Simulation summary

trigonal CdO6Zn5 (space group P3m1, no. 156), copper replacing zinc (site 1 of 5), 1 in 15 | PBE | energy of substitution: 2.53 eV
MoVS4 (space group P-6m2), Fe substituting for V, 1 in 4 | LDA (remark: doubtful: it includes the strain energy of another functional's geometry) | energy of substitution: 1.06 eV